{"formula": "orthorhombic Bi2O2S(110)/rhombohedral GeSb2Te4(0001) heterojunction", "xc": "r²SCAN+rVV10 with HSE06 band edges", "VBO (film relative to the substrate) [eV]": -0.55}